First-principles data

When a neutral Li interstitial in Si7C4Ge3 (space group P1) (28-atom cell) is calculated with PBEsol, the DOS near EF (about ±0.4 eV) is 0.179 states/eV per atom.
When the (100) face of Cu8P (space group I4/mmm) (7.6 Å thick) is calculated with SevenNet-0 (machine-learned potential), the specific surface energy is 1.31 J/m^2.
We ran PBEsol on the (100) face of Ag2Ga2SSe3 (space group C2) (10.9 Å thick) and found that its specific surface energy is 0.65 J/m^2.
When a neutral Sn vacancy in Ru2GeSn (space group P4/mmm) (32-atom cell, from the pure elements) is calculated with r2SCAN, the formation enthalpy is 0.46 eV.
When RbLi2F3 (space group Immm) is calculated with PBEsol, the bulk modulus B is 49 GPa.
When a neutral hydrogen vacancy (VH) in Sc2CrH6 (space group Fm-3m) (36-atom host supercell, chemical potentials taken from the elemental phases) is calculated with HSE06 (remark: doubtful: it includes the strain energy of another functional's geometry), the formation enthalpy is 1.63 eV.
We ran r2SCAN on the (110) face of V5RhPt4 (space group P4/mmm) (7.6 Å thick) and found that its electron work function is 4.82 eV.
When TiTa6Nb2 (space group P-3m1) is calculated with HSE06, the DOS near EF (about ±0.4 eV) is 1.078 states/eV per atom.
When a thin film exposing the (001) face of Ti2Nb (≈13-Å-thick layer) is calculated with r2SCAN, the DOS near EF (about ±0.2 eV) is 1.740 states/eV per atom.
When a neutral oxygen vacancy (VO) (site 1 of 3) in CaRuPb2O6 (space group P21/c) (40-atom host supercell, chemical potentials taken from the elemental phases) is calculated with r2SCAN (remark: doubtful: it includes the strain energy of another functional's geometry), the formation enthalpy is 2.34 eV.
When a neutral germanium-on-nickel antisite defect (GeNi) (4-fold site) in La2Ni3GaGe4 (space group P-4m2) (30-atom supercell) is calculated with GAM, the DOS near EF (about ±0.4 eV) is 0.389 states/eV per atom.
When As substituting for S (site 2 of 3) in Si2S3Se (space group Cm) (1 in 24) is calculated with evGW0@r²SCAN, the calculated largest Eg near the Fermi energy is 2.491 eV and the calculated highest occupied to lowest unoccupied eigenvalue gap is 2.491 eV.
When Sc8Ru6CoRh (space group Cmmm) is calculated with PBEsol, the V/N is 15.7 Å³/atom.
We ran r2SCAN on NaRhSe2 (space group R-3m) and found that its effective mass of electrons is 0.31 mₑ.
When cadmium-site gold (AuCd) (next to 2 S and 2 Se) in Cd3ZnS3Se (space group Amm2) (1/12 substitution) is calculated with r2SCAN, the cell parameter a is 4.093 Å, the cell length b is 8.273 Å, the lattice parameter c is 11.51 Å, the doped-site bond distance d_avg, averaged over the 4 nearest neighbours is 2.540 Å and the volumetric strain based on volume per atom is -1.121 %.
When oxygen-site chlorine (ClO) (6-fold site) in Ba2Lu2O5 (space group P4/mmm) (1/20 substitution) is calculated with DD-PBE0 (remark: doubtful), the calculated largest Eg near the Fermi energy is 2.096 eV and the total spin magnetic moment of the cell is 1 μB.